At the HSE level, Li on Al's site next to interstitial H in wurtzite AlN (space group P63mc) (charge 0, spin 1/2, about Cs symmetry, nucleus: Al with 4 N at 1.88 to 1.90 Å, 4.63 Å from the atom with the most spin, mean of 2 alike) (remark: the isotropic part lacks core polarization) shows an isotropic component of the aluminum-27 hyperfine interaction of -0.10 MHz and a ²⁷Al anisotropic hyperfine constant b (A∥ = a + 2b) of 1.21 MHz.